Calculated properties

gas-phase reaction Al(iPr-amd)(CH3)2 → Al(iPr-amd) + C2H6, iPr-amd: N,N'-diisopropylacetamidinate
functional: CCSD(T)//PBE0-D3(BJ)
remark: not checked against measurements
reaction enthalpy at 298 K: 185.8 kJ/mol

bimolecular gas-phase insertion step SiH2 + RhCl(CO)2 → Rh(SiH2Cl)(CO)2
functional: CCSD(T)//ωB97X-D3(BJ)
remark: the same calculation in ωB97M-V missed its lab check on transition metals' reaction enthalpies; the bond is only partly broken in the product
reaction enthalpy at 298 K: -302.4 kJ/mol